HSE06 hybrid DFT run on F7GdHf [#4] finished: calculated minimum vertical gap between the valence and conduction bands = 9.20 eV, calculated band gap with SOC = 8.90 eV
r²SCAN+rVV10 run on Sb2Se [Cmm2] finished: width of the photon-energy range with hyperbolic dispersion = 0.00 eV, mean imaginary dielectric constant ε₂ due to interband transitions at wavelengths of 800 to 2500 nm = 41